Calculated properties

compound; space group; system; method; remark; result
Ga3In5As4Sb4; P1; -; B3LYP; doubtful; "calculated widest gap near the Fermi level 0.421 eV; calculated gap between filled and empty levels 0.421 eV"
Hf2O; P42/mnm; -; r²SCAN+D3(BJ)-ATM; -; volume 15 Å³ per atom
Mo2ReMnNb8; C2/m; -; optPBE-vdW; -; density of states within about 0.4 eV of the Fermi level 0.682 states/eV per atom
Ni6SiGe; Fm-3m; -; r2SCAN meta-GGA; -; energy of formation -0.3 eV per atom
(010)-oriented MnIr2Te6 surface; C2/m; 7.9-Å-thick slab; HSE06 hybrid DFT; doubtful: it includes the strain energy of another functional's geometry; surface energy 0.7 J/m²
(10-10)-oriented Ni2ZrSi surface; P63/mmc; 3.4-Å-thick slab; HSE06 hybrid DFT; -; calculated band gap 0.0 eV
chalcopyrite MgGeP2; -; Si_Mg, 1 out of 8; HSE06 hybrid DFT; -; calculated gap between filled and empty levels 0.000 eV
(110)-oriented RhFe2Ti surface; F-43m; 8.3-Å-thick slab; PET-OMat-S (machine-learned potential); -; surface energy 2.1 J/m²
A15 SnTa3; -; Be_Sn, 12.5% Be doping; r2SCAN meta-GGA; -; "lattice constant a 5.269 Å; mean distance from the doped site to its 12 nearest neighbours 2.841 Å; change in volume per atom -1.434 %"
(110)-oriented AlWNbTi surface; F-43m; 11.2-Å-thick slab; DFT-LDA; -; density of states within about 0.2 eV of the Fermi level 0.751 states/eV per atom
(110)-oriented Sr3BaS4 surface; P4/mmm; 12.2-Å-thick slab; GGA-PBEsol; -; surface energy 0.4 J/m²
(110)-oriented Zn2IrTa surface; F-43m; 13.1-Å-thick slab; r2SCAN meta-GGA; doubtful: the cells may differ in a second way, such as a distortion that only some of them made, so their differences needn't come from the stated change; surface energy 2.0 J/m²
Sn4S5SeTe2; Pm; P substituting for S (site 3 of 5), 1 in 10; r²SCAN+D3(BJ); -; density of states within about 0.4 eV of the Fermi level 0.188 states/eV per atom
(110)-oriented SrCO3 surface; Ama2; 10.7-Å-thick slab; HSE06 hybrid DFT; -; surface energy 0.3 J/m²
Ag4TeO4S; P213; C_S, 1 out of 4; GGA-PBEsol; doubtful: the moment doesn't fit the electron count, so bands are partly filled on this k-mesh; "net spin moment of the cell 0.504 μB; largest spin moment on one atom 0.036 μB"
(010)-oriented Zr2Y2O7 surface; C2/m; 4.7-Å-thick slab; HSE06 hybrid DFT; -; surface energy 1.3 J/m²